Ag3Ga2AlSeS5 (space group P1) | DFT (r2SCAN) | conduction-band effective mass: 0.19 m_0
Hf2Ni9Al (space group P4/mmm), Au substituting for Ni (site 3 of 4), 1 in 36 | DFT (PBEsol) | energy of substitution: 0.3 eV
GeSiO4 (space group P-421m), point defect V(O)^{0} (next to 2 Ge and 1 Si), 24-atom simulation cell, with respect to the elemental phases | SevenNet-l3i5+D3(BJ) (machine-learned potential) | energy of formation: 4.5 eV
SnGe2Si3N8 (space group Pm), neutral N vacancy (site 6 of 8), 28-atom cell | hybrid DFT (HSE06) (remark: doubtful: the run may have ended in a false, metastable or unconverged electronic or spin state) | calculated largest eigenvalue gap in the neighborhood of the Fermi level: 1.177 eV | calculated E_gap (HOMO-LUMO): 0.000 eV | net spin magnetic moment per cell: 0.000 μ_B | maximum site-projected spin moment: 0.000 μ_B
Ba3Ta2O7 (space group I4/mmm), Y substituting for Ta, 1 in 4 | r²SCAN+SOC | mean density of states in a window of roughly ±0.4 eV centred on E_F: 0.244 states/eV per atom
Ga3AlAs4 (space group P21) | DFT (r2SCAN) | length of lattice vector a: 6.959 Å | lattice constant b: 6.963 Å | lattice constant c: 6.965 Å
ZrNb4CrC6 (space group P2/m), point defect C(i)^{0}, 24-atom host supercell | DFT (PBEsol) (remark: not the ground state) | mean density of states in a window of roughly ±0.4 eV centred on E_F: 0.408 states/eV per atom | net spin magnetic moment per cell: 0.000 μ_B | maximum site-projected spin moment: 0.000 μ_B
Pd3Te2, (010) film, about 11 Å thick, with S for the outermost Te | HSE03 | calculated bandgap: 0.0 eV
NbCr2Se6 (space group C2/m), freestanding sheet, 1L nanosheet | DFT (r2SCAN) | mean density of states in a window of roughly ±0.2 eV centred on E_F: 0.350 states/eV per atom | near-E_F spin polarization: 54.34 % | maximum site-projected spin moment: 2.837 μ_B
EuAu2Ge2 (space group I4/mmm) | HISS | magnetic moment: 1.4 Bohr magnetons per atom
Sr5Ga5Bi (space group P-6m2), neutral Sr vacancy (14-fold site), 33-atom cell, from the pure elements | r²SCAN+SOC (remark: doubtful: it includes the strain energy of another functional's geometry) | energy of formation: 0.5 eV
Y6Pd3In22Sn2 (space group P2), widely separated impurity pair | DFT (r2SCAN) | mean density of states in a window of roughly ±0.4 eV centred on E_F: 0.377 states/eV per atom | E_int of the pair (< 0 for attraction): 0.278 eV
V4Mo3 (space group R-3m) | DFT (PBEsol) | bulk modulus B: 233 GPa
Sr2CaPt7Al2 (space group C2/m), Ge substituting for Al, 1 in 6 | OFR2 (remark: doubtful: it includes the strain energy of another functional's geometry) | energy of substitution: 0.9 eV
Hf3RuZn2, (110)-oriented film, ca. 9 Å thick | hybrid DFT (HSE06) | calculated bandgap: 0.0 eV
(010) RbHS surface (space group P21/m), 5.0-Å-thick slab | DFT (PBEsol) | surface formation energy: 0.2 J m-2